Relaxed structures from a DFT study of Cu(hfac)(vtms) adsorbed on Al/Cu-terminated θ-CuAl2(101)

They can include metastable forms and reference structures, such as a clean host or a free molecule. Learned potentials proposed many of the starting structures, and made any amorphous part.

A slab (Al64C10Cu33F6H13O2Si, net moment 0.8 μB), relaxed in rev-vdW-DF2 with the first 40 atoms held:
129
Lattice="14.366 0 0 -5.9777 13.0633 0 0 0 25" pbc="T T F"
Al 4.841 0.175 6
Al 9.481 1.808 6
Al -0.245 3.441 6
Al 4.395 5.074 6
Al 9.035 6.707 6
Al -0.691 8.339 6
Al 3.949 9.972 6
Al 8.589 11.605 6
Cu 0.677 1.055 6.348
Cu 5.317 2.688 6.348
Cu 9.958 4.321 6.348
Cu 0.232 5.954 6.348
Cu 4.872 7.587 6.348
Cu 9.512 9.22 6.348
Cu -0.214 10.852 6.348
Cu 4.426 12.485 6.348
Al 12.49 0.901 6.696
Al 2.764 2.534 6.696
Al 7.404 4.167 6.696
Al -2.322 5.8 6.696
Al 2.318 7.433 6.696
Al 6.958 9.066 6.696
Al -2.768 10.699 6.696
Al 1.872 12.332 6.696
Al 7.045 1.556 7.896
Al 11.685 3.189 7.896
Al 1.959 4.822 7.896
Al 6.599 6.455 7.896
Al -3.127 8.088 7.896
Al 1.513 9.721 7.896
Al 6.153 11.353 7.896
Al -3.573 12.986 7.896
Cu 4.492 1.402 8.244
Cu 9.132 3.035 8.244
Cu -0.594 4.668 8.244
Cu 4.046 6.301 8.244
Cu 8.686 7.934 8.244
Cu -1.04 9.567 8.244
Cu 3.6 11.2 8.244
Cu 8.24 12.833 8.244
Al 10.04 0.649 8.578
Al 0.317 2.269 8.613
Al 4.955 3.912 8.59
Al 9.599 5.545 8.585
Al -0.139 7.17 8.596
Al 4.509 8.803 8.584
Al 9.156 10.444 8.593
Al -0.614 12.086 8.601
Al 1.843 12.293 9.747
Al 12.47 0.844 9.758
Al 2.738 2.474 9.79
Al 7.394 4.12 9.761
Al -2.335 5.739 9.766
Al 2.303 7.384 9.762
Al 6.941 9.006 9.762
Al -2.784 10.65 9.79
Cu 8.286 1.733 10.143
Cu -1.442 3.349 10.148
Cu 3.192 5 10.13
Cu 7.836 6.619 10.144
Cu -1.896 8.254 10.149
Cu 2.745 9.887 10.131
Cu 7.39 11.52 10.145
Cu 3.641 0.137 10.266
Al 5.738 1.566 10.478
Al 10.374 3.147 10.515
Al 0.645 4.783 10.504
Al 5.281 6.448 10.499
Al 9.934 8.017 10.496
Al 0.193 9.661 10.519
Al 4.838 11.308 10.504
Al -4.873 12.964 10.516
Al 9.997 0.568 11.614
Al 4.886 3.901 11.635
Al 9.071 10.327 11.604
Al -0.595 12.003 11.59
Al 0.313 2.2 11.679
Al 9.518 5.457 11.666
Al -0.204 7.103 11.663
Al 4.431 8.748 11.667
Cu 7.462 0.347 12.033
Cu 12.105 1.964 12.037
Cu 2.356 3.619 12.009
Cu 6.99 5.257 12.031
Cu -2.73 6.836 12.038
Cu 1.909 8.503 12.033
Cu 6.543 10.137 12.029
Cu -3.176 11.679 12.06
Al 7.426 2.864 12.325
Al 12.071 4.46 12.349
Al 1.942 11.017 12.298
Al 6.534 12.64 12.344
Al 2.335 6.112 12.352
Al 6.97 7.753 12.362
Al -2.785 9.304 12.37
Al 3.446 1.454 12.55
O 2.501 0.204 13.549
O 4.615 1.79 14.007
Cu 6.646 1.307 14.137
H -0.514 11.252 14.44
C 2.299 0.308 14.87
F 8.395 12.745 14.896
H 8.91 0.498 15.132
F -4.494 11.155 15.123
C 4 2.021 15.195
H 2.608 11.049 15.155
C -4.735 12.463 15.421
C 8.152 1.173 15.54
F 3.725 4.368 15.498
C -0.73 11.239 15.521
C 2.932 1.263 15.657
H 8.47 2.215 15.652
F 5.738 3.57 15.709
H -1.654 11.813 15.688
H -0.929 10.191 15.802
C 4.426 3.271 15.916
C 7.013 0.687 16.16
C 2.268 10.946 16.199
H 2.099 9.873 16.376
Si 0.699 11.925 16.528
H 2.571 1.434 16.67
H 6.425 1.415 16.733
F -4.843 12.562 16.765
H 3.091 11.274 16.852
F 4.232 3.171 17.256
C 0.246 11.858 18.351
H -0.663 12.445 18.553
H 0.052 10.821 18.666
H 1.053 12.258 18.983

A slab (Al64C10Cu33F6H13O2Si, net moment 0.8 μB), relaxed in rev-vdW-DF2 with the first 40 atoms held:
129
Lattice="14.366 0 0 -5.9777 13.0633 0 0 0 25" pbc="T T F"
Al 4.841 0.175 6
Al 9.481 1.808 6
Al -0.245 3.441 6
Al 4.395 5.074 6
Al 9.035 6.707 6
Al -0.691 8.339 6
Al 3.949 9.972 6
Al 8.589 11.605 6
Cu 0.677 1.055 6.348
Cu 5.317 2.688 6.348
Cu 9.958 4.321 6.348
Cu 0.232 5.954 6.348
Cu 4.872 7.587 6.348
Cu 9.512 9.22 6.348
Cu -0.214 10.852 6.348
Cu 4.426 12.485 6.348
Al 12.49 0.901 6.696
Al 2.764 2.534 6.696
Al 7.404 4.167 6.696
Al -2.322 5.8 6.696
Al 2.318 7.433 6.696
Al 6.958 9.066 6.696
Al -2.768 10.699 6.696
Al 1.872 12.332 6.696
Al 7.045 1.556 7.896
Al 11.685 3.189 7.896
Al 1.959 4.822 7.896
Al 6.599 6.455 7.896
Al -3.127 8.088 7.896
Al 1.513 9.721 7.896
Al 6.153 11.353 7.896
Al -3.573 12.986 7.896
Cu 4.492 1.402 8.244
Cu 9.132 3.035 8.244
Cu -0.594 4.668 8.244
Cu 4.046 6.301 8.244
Cu 8.686 7.934 8.244
Cu -1.04 9.567 8.244
Cu 3.6 11.2 8.244
Cu 8.24 12.833 8.244
Al 10.039 0.649 8.578
Al 0.317 2.269 8.613
Al 4.955 3.912 8.59
Al 9.598 5.545 8.585
Al -0.139 7.17 8.596
Al 4.509 8.803 8.583
Al 9.156 10.444 8.592
Al -0.614 12.086 8.601
Al 1.842 12.293 9.748
Al 12.47 0.844 9.758
Al 2.738 2.474 9.79
Al 7.394 4.12 9.762
Al -2.335 5.739 9.766
Al 2.303 7.384 9.762
Al 6.941 9.006 9.762
Al -2.784 10.649 9.79
Cu 8.286 1.733 10.144
Cu -1.442 3.349 10.148
Cu 3.191 5.001 10.13
Cu 7.835 6.619 10.144
Cu -1.896 8.254 10.149
Cu 2.745 9.887 10.131
Cu 7.389 11.52 10.145
Cu 3.64 0.138 10.266
Al 5.737 1.566 10.478
Al 10.373 3.147 10.516
Al 0.644 4.785 10.503
Al 5.281 6.447 10.499
Al 9.934 8.016 10.495
Al 0.193 9.663 10.52
Al 4.837 11.308 10.504
Al -4.873 12.964 10.514
Al 9.997 0.568 11.614
Al 4.883 3.901 11.636
Al 9.07 10.326 11.603
Al -0.595 12.004 11.591
Al 0.312 2.201 11.677
Al 9.518 5.457 11.666
Al -0.204 7.104 11.663
Al 4.431 8.747 11.666
Cu 7.462 0.347 12.034
Cu 12.105 1.964 12.037
Cu 2.354 3.62 12.008
Cu 6.99 5.256 12.031
Cu -2.73 6.836 12.038
Cu 1.909 8.504 12.034
Cu 6.543 10.137 12.029
Cu -3.177 11.679 12.059
Al 7.419 2.862 12.328
Al 12.071 4.46 12.349
Al 1.944 11.018 12.3
Al 6.534 12.64 12.344
Al 2.334 6.113 12.352
Al 6.97 7.752 12.362
Al -2.786 9.304 12.37
Al 3.433 1.451 12.549
O 2.482 0.205 13.545
O 4.602 1.785 14.005
Cu 6.631 1.298 14.135
H -0.497 11.202 14.42
C 2.283 0.306 14.867
F 8.375 12.758 14.905
H 8.885 0.456 15.128
F -4.523 11.156 15.107
C 3.986 2.017 15.192
H 2.571 11 15.203
C -4.753 12.462 15.418
C 8.136 1.141 15.536
F 3.713 4.365 15.489
C -0.755 11.227 15.491
H 8.469 2.179 15.648
H -1.674 11.823 15.604
C 2.917 1.26 15.654
F 5.724 3.564 15.71
H -0.984 10.193 15.797
C 4.411 3.267 15.912
C 6.99 0.671 16.156
C 2.216 10.919 16.244
H 2.035 9.851 16.439
Si 0.65 11.916 16.53
H 2.557 1.431 16.667
H 6.412 1.409 16.728
F -4.851 12.551 16.763
H 3.032 11.252 16.904
F 4.212 3.171 17.252
C 0.147 11.87 18.34
H -0.762 12.468 18.51
H -0.069 10.838 18.658
H 0.94 12.266 18.991

A slab (Al64C10Cu33F6H13O2Si), relaxed in rev-vdW-DF2 with the first 40 atoms held:
129
Lattice="14.366 0 0 -5.9777 13.0633 0 0 0 25" pbc="T T F"
Al 4.841 0.175 6
Al 9.481 1.808 6
Al -0.245 3.441 6
Al 4.395 5.074 6
Al 9.035 6.707 6
Al -0.691 8.339 6
Al 3.949 9.972 6
Al 8.589 11.605 6
Cu 0.677 1.055 6.348
Cu 5.317 2.688 6.348
Cu 9.958 4.321 6.348
Cu 0.232 5.954 6.348
Cu 4.872 7.587 6.348
Cu 9.512 9.22 6.348
Cu -0.214 10.852 6.348
Cu 4.426 12.485 6.348
Al 12.49 0.901 6.696
Al 2.764 2.534 6.696
Al 7.404 4.167 6.696
Al -2.322 5.8 6.696
Al 2.318 7.433 6.696
Al 6.958 9.066 6.696
Al -2.768 10.699 6.696
Al 1.872 12.332 6.696
Al 7.045 1.556 7.896
Al 11.685 3.189 7.896
Al 1.959 4.822 7.896
Al 6.599 6.455 7.896
Al -3.127 8.088 7.896
Al 1.513 9.721 7.896
Al 6.153 11.353 7.896
Al -3.573 12.986 7.896
Cu 4.492 1.402 8.244
Cu 9.132 3.035 8.244
Cu -0.594 4.668 8.244
Cu 4.046 6.301 8.244
Cu 8.686 7.934 8.244
Cu -1.04 9.567 8.244
Cu 3.6 11.2 8.244
Cu 8.24 12.833 8.244
Al 10 0.661 8.605
Al 0.316 2.274 8.581
Al 4.957 3.902 8.604
Al 9.591 5.546 8.579
Al -0.136 7.181 8.588
Al 4.508 8.813 8.604
Al 9.145 10.445 8.58
Al -0.593 12.08 8.591
Al 12.466 0.85 9.743
Al -2.34 5.761 9.749
Al 1.855 12.272 9.732
Al 2.738 2.48 9.758
Al 7.379 4.119 9.787
Al 2.298 7.377 9.765
Al 6.956 9.018 9.762
Al -2.793 10.641 9.766
Cu 3.625 0.091 10.144
Cu -1.438 3.361 10.137
Cu 3.189 4.99 10.142
Cu 7.83 6.62 10.112
Cu 7.378 11.531 10.144
Cu -1.905 8.256 10.153
Cu 2.738 9.887 10.155
Cu 8.271 1.792 10.281
Al 5.728 1.531 10.51
Al 10.375 3.215 10.502
Al 0.645 4.79 10.511
Al 5.287 6.405 10.495
Al 9.899 8.054 10.524
Al 0.192 9.659 10.508
Al 4.825 11.311 10.503
Al -4.904 12.966 10.513
Al 9.995 0.579 11.617
Al 4.913 3.826 11.633
Al -0.675 11.977 11.622
Al 0.262 2.224 11.658
Al 9.507 5.508 11.712
Al -0.214 7.095 11.665
Al 4.426 8.741 11.657
Al 9.062 10.384 11.653
Cu 7.427 0.246 11.97
Cu 12.105 1.981 12.005
Cu 2.366 3.612 12.035
Cu 6.971 5.222 12.005
Cu -2.743 6.889 12.048
Cu 1.898 8.482 12.042
Cu 6.53 10.153 12.024
Cu -3.2 11.779 12.033
Al 2.789 1.225 12.347
Al 12.12 4.511 12.318
Al 6.947 7.763 12.32
Al 6.507 12.65 12.348
Al 2.341 6.106 12.351
Al -2.778 9.39 12.363
Al 1.85 10.958 12.372
Al 7.877 3.008 12.597
O 6.664 2.11 13.687
O 9.261 2.842 13.826
Cu 8.134 6.173 13.82
H 5.094 7.886 14.854
C 6.815 1.837 14.961
F 5.176 0.123 15.072
C 9.165 2.431 15.062
H 10.355 6.293 15.263
F 4.518 2.17 15.446
H 5.908 4.986 15.425
H 8.765 8.175 15.368
F 11.24 1.347 15.465
C 9.312 6.134 15.549
C 5.556 1.311 15.619
F 11.218 3.527 15.565
C 8.397 7.172 15.63
C 8.003 1.965 15.673
H 5.902 9.247 15.662
C 10.481 2.419 15.821
C 5.481 8.242 15.821
H 9.08 5.145 15.961
C 6.111 5.29 16.466
Si 6.742 7.058 16.549
H 4.622 8.341 16.504
H 8.03 1.677 16.721
F 5.713 1.116 16.947
H 6.825 4.571 16.898
H 5.168 5.196 17.026
F 10.294 2.35 17.161
C 7.106 7.545 18.33
H 7.483 8.577 18.392
H 7.861 6.882 18.777
H 6.192 7.484 18.941

A slab (Al64C10Cu33F6H13O2Si, net moment 0.8 μB), relaxed in rev-vdW-DF2 with the first 40 atoms held:
129
Lattice="14.366 0 0 -5.9777 13.0633 0 0 0 25" pbc="T T F"
Al 4.841 0.175 6
Al 9.481 1.808 6
Al -0.245 3.441 6
Al 4.395 5.074 6
Al 9.035 6.707 6
Al -0.691 8.339 6
Al 3.949 9.972 6
Al 8.589 11.605 6
Cu 0.677 1.055 6.348
Cu 5.317 2.688 6.348
Cu 9.958 4.321 6.348
Cu 0.232 5.954 6.348
Cu 4.872 7.587 6.348
Cu 9.512 9.22 6.348
Cu -0.214 10.852 6.348
Cu 4.426 12.485 6.348
Al 12.49 0.901 6.696
Al 2.764 2.534 6.696
Al 7.404 4.167 6.696
Al -2.322 5.8 6.696
Al 2.318 7.433 6.696
Al 6.958 9.066 6.696
Al -2.768 10.699 6.696
Al 1.872 12.332 6.696
Al 7.045 1.556 7.896
Al 11.685 3.189 7.896
Al 1.959 4.822 7.896
Al 6.599 6.455 7.896
Al -3.127 8.088 7.896
Al 1.513 9.721 7.896
Al 6.153 11.353 7.896
Al -3.573 12.986 7.896
Cu 4.492 1.402 8.244
Cu 9.132 3.035 8.244
Cu -0.594 4.668 8.244
Cu 4.046 6.301 8.244
Cu 8.686 7.934 8.244
Cu -1.04 9.567 8.244
Cu 3.6 11.2 8.244
Cu 8.24 12.833 8.244
Al 10.022 0.658 8.603
Al 0.303 2.282 8.586
Al 4.95 3.898 8.615
Al 9.594 5.559 8.579
Al -0.132 7.169 8.592
Al 4.505 8.807 8.597
Al 9.143 10.44 8.589
Al -0.6 12.075 8.579
Al 7.404 4.173 9.702
Al -2.358 5.758 9.735
Al 1.846 12.259 9.715
Al 12.456 0.871 9.778
Al 2.737 2.476 9.766
Al 2.302 7.378 9.764
Al 6.95 9.025 9.764
Al -2.792 10.638 9.769
Cu -1.469 3.359 10.122
Cu 3.181 4.986 10.145
Cu -1.895 8.258 10.14
Cu 2.74 9.888 10.15
Cu 7.376 11.534 10.144
Cu 3.625 0.089 10.151
Cu 8.279 1.761 10.207
Cu 7.862 6.634 10.164
Al 5.71 1.522 10.528
Al 0.627 4.783 10.51
Al 5.251 6.476 10.472
Al 9.913 8.013 10.547
Al 0.19 9.672 10.508
Al 4.825 11.328 10.518
Al -4.902 12.95 10.514
Al 10.306 3.307 10.594
Al 9.999 0.605 11.625
Al 0.232 2.21 11.633
Al 4.871 3.855 11.665
Al -0.216 7.1 11.669
Al 4.42 8.771 11.688
Al 9.064 10.37 11.652
Al -0.677 11.979 11.653
Cu 7.438 0.251 11.943
Cu 6.897 5.303 11.943
Cu 2.337 3.605 12.036
Cu -2.742 6.897 12.017
Cu 1.896 8.484 12.038
Cu 6.538 10.153 12.036
Cu -3.201 11.773 12.041
Cu 12.06 2.032 12.082
Al 9.496 5.454 12.164
Al 7.5 2.966 12.264
Al -2.078 4.566 12.254
Al 2.353 6.108 12.348
Al 6.968 7.768 12.344
Al 6.546 12.672 12.331
Al 2.771 1.218 12.361
Al -2.763 9.385 12.364
Al 1.855 10.963 12.367
O 9.496 4.81 13.934
O 7.757 2.465 13.957
Cu 11.027 3.343 13.979
H -0.032 4.485 14.395
F 9.277 7.419 14.889
H 12.092 1.249 14.998
H 0.641 1.54 15.009
F 5.178 2.052 15.014
C 8.748 5.103 15.017
C 7.323 3.064 15.068
C -0.413 4.654 15.416
H -1.244 5.375 15.365
C 11.915 2.207 15.507
C 7.754 4.291 15.554
H 9.793 1.779 15.654
C 9.202 6.345 15.73
C 6.283 2.256 15.798
C 10.61 2.477 15.867
H 0.402 5.122 15.993
F 6.749 1.018 16.121
C 0.477 1.788 16.07
F 10.469 6.186 16.237
Si -0.907 3.042 16.25
H 1.426 2.181 16.466
H 10.363 3.311 16.531
H 7.286 4.642 16.473
H 0.249 0.852 16.602
F 8.402 6.691 16.761
F 5.858 2.842 16.941
C -1.3 3.401 18.052
H 12.249 4.133 18.142
H 12.764 2.489 18.588
H -0.421 3.822 18.563
